Computed values

Formula	Space group	Theory	Lattice constant a [Å]	Lattice constant c [Å]	Density [g/cm³]	Mean distance to the nearest neighbour [Å]	Shortest distance between two atoms [Å]
HfTaNbC3	I4mm	DFT-PBE	3.206	13.58	11.62	2.243	2.227